Calculated properties

LAK on r2SCAN geometries predicts that InAs (F-43m) with Ga on 1.56% of the In sites (2.8×10²⁰ cm⁻³) (periodic array of neutral dopants, at the undoped r2SCAN+rVV10 lattice, no spin-orbit coupling) (remark: not checked against measurements) has a M_rms·V_cell for dopant scattering of electrons (q = 0.45 Å⁻¹, states 1.25 eV from E_c) of 68 eV Å³.
LAK on r2SCAN geometries predicts that α-Ga2O3 (R-3c) containing 2.6×10²¹ cm⁻³ substitutional In on Ga sites (6.25% site fraction) (periodically repeated neutral dopants, lattice constants fixed at the undoped r2SCAN values, no SOC) (remark: not checked against measurements) has a M_rms·V_cell for dopant scattering of electrons (q = 0.86 Å⁻¹, states 1.91 eV from E_c) of 20 eV Å³.
HSE06 on r2SCAN+rVV10 geometries gives Te-substituted 2H-MoS2 (P63/mmc, 6.25% of the S sublattice, 2.3×10²¹ dopants/cm³) (bulk layered compound, periodic impurities in the neutral charge state, lattice vectors from r2SCAN+rVV10 before doping, SOC off) (remark: not checked against measurements) a M_rms·V_cell for dopant scattering of electrons (q = 1.14 Å⁻¹, states 0.02 eV from E_c) of 16 eV Å³.
TASK on r2SCAN geometries predicts that AlSb (F-43m) with Te on 1.56% of the Sb sites (2.7×10²⁰ cm⁻³) (periodic array of neutral dopants, at the undoped r2SCAN+rVV10 lattice, no spin-orbit coupling) (remark: not checked against measurements) has a M_rms·V_cell for dopant scattering of electrons (q = 1.02 Å⁻¹, states 0.02 eV from E_c) of 110 eV Å³.
r²SCAN gives rutile GeO2 (P42/mnm) with Mo on 4.17% of the Ge sites (1.5×10²¹ cm⁻³) (periodic array of neutral dopants, at the undoped r2SCAN lattice, no spin-orbit coupling) (remark: not checked against measurements) a M_rms·V_cell for dopant scattering of electrons (q = 0.73 Å⁻¹, states 1.54 eV from E_c) of 39 eV Å³.
TASK on r2SCAN geometries predicts that InGaZnO4 (R3m) containing 1.4×10²¹ cm⁻³ of As_Zn defects (11.1% of Zn sites) (crystal with separate Ga and Zn layers, periodic neutral impurities, cell held at the host r2SCAN lattice, point group 1 at the dopant, SOC neglected) (remark: not checked against measurements; another form is close in energy, and other methods may prefer it) has a M_rms·V_cell for dopant scattering of electrons (q = 0.73 Å⁻¹, states 1.51 eV from E_c) of 83 eV Å³.
TASK on r2SCAN geometries predicts that GaSb (F-43m) at 6.25% Te occupancy of the Sb site (1.1×10²¹ Te atoms per cm³) (periodic dopant array, charge state q = 0, cell fixed to the undoped r2SCAN+rVV10 lattice, no SOC) (remark: not checked against measurements) has a M_rms·V_cell for dopant scattering of electrons (q = 1.03 Å⁻¹, states 0.17 eV from E_c) of 41 eV Å³.
LAK on r2SCAN geometries predicts that bulk AlSb (F-43m) in which 1.56% of the antimony sites are occupied by oxygen (impurity density 2.7×10²⁰ cm⁻³) (periodic array of neutral dopants, undoped r2SCAN+rVV10 lattice, site symmetry 3m, no SOC) (remark: not checked against measurements) has a M_rms·V_cell for dopant scattering of electrons (q = 1.02 Å⁻¹, states 0.02 eV from E_c) of 100 eV Å³.
HSE06 on r2SCAN geometries predicts that Nb-doped rutile GeO2 (P42/mnm) with 4.17% of the Ge sites substituted (1.5×10²¹ cm⁻³) (periodically repeated neutral dopants, lattice constants fixed at the undoped r2SCAN values, no SOC) (remark: not checked against measurements) has a M_rms·V_cell for dopant scattering of electrons (q = 0.73 Å⁻¹, states 1.54 eV from E_c) of 26 eV Å³.
r²SCAN gives I-doped In2O3 (Ia-3, 9.5×10²⁰ cm⁻³, 2.08% of O sites substituted) (periodically repeated neutral dopants, lattice constants fixed at the undoped r2SCAN values, no SOC) (remark: not checked against measurements) a M_rms·V_cell for dopant scattering of electrons (q = 0.62 Å⁻¹, states 1.21 eV from E_c) of 32 eV Å³.
r²SCAN gives ZnO (space group P63mc) doped with 1.2×10²¹ cm⁻³ Mn (2.78% of the Zn sublattice) (periodically repeated neutral dopants, lattice constants fixed at the undoped r2SCAN values, no SOC) (remark: not checked against measurements) a M_rms·V_cell for dopant scattering of electrons (q = 0.60 Å⁻¹, states 1.05 eV from E_c) of 24 eV Å³.
LAK on r2SCAN geometries gives I-doped ZnO (P63mc, 1.39% of O sites substituted, 5.9×10²⁰ cm⁻³) (periodically repeated neutral dopants, lattice constants fixed at the undoped r2SCAN values, no SOC) (remark: not checked against measurements) a M_rms·V_cell for dopant scattering of electrons (q = 0.40 Å⁻¹, states 0.54 eV from E_c) of 80 eV Å³.